Calculated properties

A surface N atom (bonded to 2 Si, and to Pt of the adsorbate; 0.1 Å below the adsorbate-free surface's top heavy atom) beside intact adsorbed Pt(MeCp)Me3 on clean β-Si3N4(0001) slab (adsorbed at a surface density of 0.67 × 10¹⁴ per cm²) was studied in r²SCAN ΔSCF on r²SCAN+rVV10 geometries (remark: its lab check passed, but had no case like this; the surface is metastable, as it has a lower form; partly dissociated, with a bond stretched by over 18%; at best metastable, as a reacted form is lower), where its N 1s binding energy (referenced to the vacuum level of the adsorbate-free surface, calibrated to one measured line) equals 401.73 eV, its N 1s chemical shift referenced to the substrate's own N 1s line equals -0.91 eV, its initial-state contribution to the N 1s core-level shift relative to the substrate peak equals -0.47 eV and its screening component of the substrate-referenced nitrogen 1s binding-energy shift equals -0.44 eV.
Within r²SCAN+rVV10, acetic acid adsorbed on GaN(10-10), with one NH2 on each top Ga and one H on each top N (molecularly adsorbed at 1.01 per nm²) (remark: at best metastable, as a reacted form is lower in r2SCAN+rVV10) is found to have a Q_Bader(adsorbate), net of -0.13 e and a vacuum level shift ΔE_vac due to adsorption of 0.10 eV.
interstitial O near the interface of SiO2 on Si0.5Ge0.5(001) strained to Si (0.8 Å into the Si0.5Ge0.5 from interface 2, bonded to 2 Si at charge 0, bonded to 2 Si at charge -2) was studied in r2SCAN (remark: one site in one model; one charge is only metastable; its rebonding leaves an atom further out short of a bond; not converged with the cell's size; its depth differs with its charge; the same calculation in HSE06 missed its lab check), where its defect transition level (0/-1) above EV of Si0.5Ge0.5 equals 2.17 eV and its defect transition level (0/-2) above EV of Si0.5Ge0.5 equals 1.40 eV.
A Si atom (bonded to 1 H at 1.46 Å and 3 O at 1.60 to 1.64 Å; bonded to the added H; 1.8 Å into the amorphous SiO2 from the interface) at interstitial H (charge -1; 3.1 Å into the amorphous SiO2 from the interface) in a stack of monoclinic HfO2(001)/amorphous SiO2 stack was studied in HSE06 ΔSCF (remark: atoms' shifts narrowly missed their lab check; one small model of the interface; the frozen core made Si's shifts 12% too large in test molecules), where its Si 2p BE shift vs. the same atom without the defect equals -0.45 eV.
Within PBEsol on r²SCAN geometries, an excess Ge atom in non-crystalline NbN (largest interstitial voids as initial sites, relaxed, arithmetic mean over sites) (remark: not checked against measurements; a learned potential made the glass; the glass settled further at some sites) is found to have an incorporation energy with respect to bulk Ge of 0.81 eV.
An O atom (bonded to 3 In and 1 Zn; 2.60 Å from the defect) at an O vacancy (charge +2; the missing O was bonded to 4 In and 1 Zn; nearest metals Zn at 2.3 Å, In at 2.4 Å, In at 2.4 Å, In at 2.5 Å and In at 2.8 Å) in amorphous indium-zinc oxide (2:1 In:Zn) was studied in LAK on r²SCAN geometries (remark: such values missed their lab check; a learned potential made the glass; includes a lasting rearrangement of the glass), where its ¹⁷O quadrupolar coupling constant C_Q equals -1.13 MHz.
Within HSE06, vanadium (V, which isn't a vacancy) on Al's site in α-Al2O3 [R-3c] (charge -1, spin 3/2, about C3 symmetry, nucleus: V with 6 O at 2.03 to 2.08 Å, part of the defect and with the most spin) (remark: not checked against measurements) is found to have a ⁵¹V nuclear quadrupole coupling constant (NQCC) of -0.55 MHz and an asymmetry of the EFG tensor of 0.00.
Within RPBE-D3//r²SCAN+rVV10, GaCl3 on clean monoclinic ZrO2(-111) (molecularly adsorbed at 0.75 per nm²) (remark: not checked against measurements; counts from the monomer, though the vapour can be largely dimers) is found to have an adsorption energy, negative when adsorption is favourable of -2.26 eV.
Interstitial C in Ta4N5 [I4/m] (most stable site, C next to 1 N, host N displaced off the lattice sites, C taken from diamond) was studied in r²SCAN+rVV10 on rescaled r²SCAN geometries (remark: not checked against measurements), where its solution energy E_sol excluding zero-point energy equals 3.01 eV.
A defect pair of a cadmium-on-gallium substitution and a vacancy on the phosphorus sublattice (Cd_Ga–V_P) in zinc-blende GaP (charge +1, spin 1/2, about Cs symmetry, nucleus: Ga with 3 P at 2.31 to 2.32 Å, 4.3 Å from the atom with the most spin) was studied in PBEsol on HSE06 geometries (remark: this charge is never the stable one; the isotropic part lacks core polarization), where its isotropic hf interaction constant a of ⁶⁹Ga equals 23.1 MHz and its Ga-69 dipolar hyperfine constant A_dip (A∥ = A_iso + 2A_dip) equals 24.0 MHz.
polar orthorhombic (Pca21) Hf0.5Zr0.5O2 with Sr on 3.12% of the cation sites, compensating vacancies on 1.56% of the O sites and uncompensated vacancies on 3.12% of the O sites (stress-free, one quasi-random Zr16Hf15SrO61 cell) was studied in HSE06 (remark: not checked against measurements), where its a equals 5.245 angstrom, its lattice parameter b equals 5.056 angstrom and its c lattice parameter equals 5.093 angstrom.
Within r²SCAN on r²SCAN+rVV10 geometries, one triplet O2 molecule in amorphous SnO2 (at one cell's lowest site, centred 1.28 Å from the nearest atom of the undisturbed glass, closest contact O to O 2.34 Å) (remark: not checked against measurements; a learned potential made the glass; bonds of the glass change; the search can miss sites where the gas takes an electron or reacts) is found to have a binding energy of the dissolved species in the host (free gas as zero, negative if bound) of 1.34 eV.
HCOOH(ads) → CHOH(ads) + O(ads) on MeCp-covered Rh(111) (1.9 MeCp/nm²) (lateral cell area: 1.57 nm²) was studied in optB88-vdW//rev-vdW-DF2 (remark: the same calculation in rev-vdW-DF2 missed its lab check on clean surfaces' barriers), where its intrinsic activation energy of the surface step, from the adsorbed reactant equals 0.93 eV, its reverse activation barrier from the separately adsorbed products equals 0.80 eV and its transition-state energy relative to the gas-phase reactant equals 0.23 eV.
a ferroelectric o-phase (Pca21) HfO2 (111) layer between two grounded Ru (0001) contacts (6 cation planes thick, hcp Ru strained to fit the film, abrupt single-domain model, polarization counted from cubic fluorite, with 1/2 F added for each outermost cation at its top interface, polarized toward the top interface) was studied in LDA on r²SCAN+rVV10 geometries (remark: the same calculation in HSE06 missed its lab check), where its n-type SBH (polarization away from the interface) equals 1.81 eV, its electron Schottky barrier height with polarization pointing toward the interface equals 1.88 eV, its Φp (P pointing away from the interface) equals 2.53 eV and its hole Schottky barrier height with polarization pointing toward the interface equals 2.47 eV.
Within r2SCAN, an O atom (bonded to 2 In and 2 Zn; 3.25 Å from the defect) at an O vacancy (charge +2; the missing O was bonded to 2 In and 2 Zn; nearest metals Zn at 2.2 Å, In at 2.3 Å, In at 2.5 Å, Zn at 2.5 Å and In at 3.4 Å) in amorphous oxide with a metal composition of In:Ga:Zn = 10:1:1 (remark: such values missed their lab check; a learned potential made the glass) is found to have a ¹⁷O quadrupolar coupling constant C_Q of -1.44 MHz and an asymmetry ηQ of the quadrupole coupling tensor of 0.87.
Within DD-PBE0 on r²SCAN geometries, an extra Zn atom in amorphous SrTiO3 (mean over cells' lowest sites) (remark: not checked against measurements; a learned potential made the glass; a charge between them is left out, as it didn't stay on the guest) is found to have a (2+/0) thermodynamic transition level above the valence band edge of 4.33 eV.
a single Co adatom on 1.5% biaxially tensile-strained Ta(110) was studied in PBEsol (remark: not checked against measurements; functionals disagree on its spin), where its lowest-barrier direction's hop activation energy equals 0.607 eV.
An ordered alloy with Cd on 1 of 8 Ga sites in GaAs [F-43m] (neutral Ga7CdAs8 cell of symmetry F-43m) was studied in r2SCAN (remark: good to about 1 Å³), where its volume difference from the pure host crystal per cadmium atom equals 9.4 Å3.
Mo-site Cu at the symmetric tilt grain boundary with (114) boundary plane and [1-10] tilt axis in C11b MoSi2 (1 solute atom per 0.81 nm²) was studied in RPBE (remark: not checked against measurements; the fracture surfaces are metastable), where its Rice-Wang change in work of separation per solute atom, solute at its most stable site on either fracture surface (negative if embrittling) equals -1.56 eV.
Within LC-ωPBE-D3(BJ)/SMD//B3LYP-D4, the aqueous cleavage of the In-N bond of In(OH)2(H2O)-NHIn(OH)2(H2O) (a cluster model of InN) by H2O2 (keeping its O-O bond) (extra explicit waters: 3, etchant: 1 M, path: new group binds to the metal first) (remark: this method missed its lab check; includes the metal's uptake of water; the metal may hold too few waters; forms with a further bridge, which can be much lower, were left out) is found to have a G_rel of the reactant complex (RC) at 25 °C, with the infinitely separated reactants set to zero of -31.9 kJ mol⁻¹, a Gibbs energy of activation for TS1 measured from the separated reactants (In-O formation and H transfer, 25 °C) of -8.1 kJ mol⁻¹, a Gibbs energy with respect to the infinitely separated reactants of the intermediate with the bond intact and a new group other than water coordinated to the metal at 25 °C of -28.6 kJ mol⁻¹, a G(TS2) − G(separated reactants) for the In–N bond-breaking step at 25 °C of 31.6 kJ mol⁻¹ and a Gibbs free energy of the product complex relative to the separated reactants at 25 °C of -40.7 kJ mol⁻¹.
Within rev-vdW-DF2, a SnSSe (S-Sn-Se from the bottom) on SnSe2 bilayer with the SnSe2 layer on AbC and the SnSSe layer on CbA sites (anion positions in capital letters, lowest plane first, strained to remove the lattice mismatch) (remark: not checked against measurements; sensitive to the choice of valence shells) is found to have a relative energy ΔE (reference: AbC AcB stacking) of 96.25 meV per unit cell and a d_int (distance between the layers' facing atomic planes) of 3.753 angstrom.
Within ωB97M-V//ωB97X-D3(BJ), the gas-phase protolysis W(OH)2Cl3 + H2O → W(OH)3Cl2 + HCl (remark: this method missed its lab check on transition metals' reaction enthalpies; strong spin-orbit coupling is left out) is found to have a ΔH of reaction at 298 K of 3.9 kJ mol⁻¹, a free enthalpy of reaction ΔrG at 100 °C and 1 bar of 6.3 kJ mol⁻¹, a free enthalpy of reaction ΔrG at 200 °C and 1 bar of 6.7 kJ mol⁻¹, a free enthalpy of reaction ΔrG at 300 °C and 1 bar of 7.0 kJ mol⁻¹ and a free enthalpy of reaction ΔrG at 400 °C and 1 bar of 7.2 kJ mol⁻¹.
Within r2SCAN, HfO2:C in the monoclinic P21/c phase, C on 3.12% of the anion sublattice, compensating V_O on 3.12% of sites (Hf32C2O60 supercell, zero stress) (remark: not checked against measurements) is found to have an energy relative to the polar orthorhombic Pca2_1 phase of -90.6 meV per formula unit.
A free-standing 1.3 nm diameter [001] nanowire of HfSi2 [Cmcm] (30 atoms per repeat, as Hf10Si20) was studied in RPBE on rescaled r²SCAN geometries (remark: not checked against measurements), where its excess energy with respect to bulk at 0 K equals 0.501 eV per atom and its surface excess energy based on nominal area at 0 K equals 1.58 J/m^2.